When a P-for-Te substitution (P_Te) in Sb3Te2 in R-3m, rhombohedral (sublattice concentration 1/26) is calculated with DFT (PBEsol), the density of states within about 0.4 eV of the Fermi level is 0.513 states/eV per atom.
When a neutral Al monovacancy (V_Al) (next to 5 Al, 4 Cu and 2 Ir) in Ir2Cu3Al5 in C2/m, monoclinic (supercell size: 30 atoms) is calculated with hybrid DFT (HSE06), the density of states within about 0.4 eV of the Fermi level is 0.277 states/eV per atom.
We ran HISS on an In-for-Zn substitution (In_Zn) (next to 4 Al, 4 Ta and 4 Zn) in Ta2Zn3Al3 in Pmmm, orthorhombic (sublattice concentration 1/12) and found that its density of states within about 0.4 eV of the Fermi level is 0.254 states/eV per atom.
When ZrTaO4 in P21/c, monoclinic is calculated with DFT (PBEsol), the density of states within about 0.4 eV of the Fermi level is 0.466 states/eV per atom.